Q: What does PBE give for Ba6SiGeO10 (I-42m)?
A: The calculated widest gap near the Fermi level is 3.080 eV and the calculated gap between filled and empty levels is 3.080 eV.

Task: estimate the PBEsol result for neutral interstitial Nb (Nb_i) in Nb2ScYO8 (#3) (24-atom cell).
Answer: net spin moment of the cell 1 μB and largest spin moment on one atom 0.349 μB

Q: What does HSE06@PBE give for ZnCd2S2Se (010) (#8) (8.0 Å film)?
A: The electron affinity is 3.7 eV.

Task: estimate the PBEsol result for 2H-NbLiS2 (10-10) (5.8 Å film).
Answer: mean distance to the nearest neighbour 2.430 Å, distance between the film's outermost nuclei 4.678 Å and shortest distance between two atoms 2.417 Å